DFT results

1. wurtzite CoO(0001) with 5.7 bridging OH per nm² (a model of cobalt's native oxide) versus amorphous SiO2 with 4.1 OH per nm², initial uptake of HfCl4 after the inhibitor butanethiol (100 Pa; a full layer wherever it stays), precursor partial pressure 10 Pa: transition-state theory on r²SCAN+rVV10 (no better than guessing on published processes) (remark: this method missed its lab check on sticking probabilities; first steps on ideal surfaces, not a film's selectivity; one patch of a glass that a learned potential made; the limits are for a further step that takes 1 s or no time; the slab has a lower form; this approach missed its lab check on selectivity; uptake on oxidised Co may be too low) lower end of the estimated range of log10 of the oxidised Co versus SiO$_{2}$ uptake-rate ratio at 150 °C -39.0, lower end of the estimated range of log10 of the oxidised Co versus SiO$_{2}$ uptake-rate ratio at 250 °C -32.5, lower end of the estimated range of log10 of the oxidised Co versus SiO$_{2}$ uptake-rate ratio at 350 °C -28.0, log10 of the oxidized-Co/SiO$_{2}$ uptake rate ratio, upper limit, at 150 °C -36.1, log10 of the oxidized-Co/SiO$_{2}$ uptake rate ratio, upper limit, at 250 °C -30.1, log10 of the oxidized-Co/SiO$_{2}$ uptake rate ratio, upper limit, at 350 °C -26.0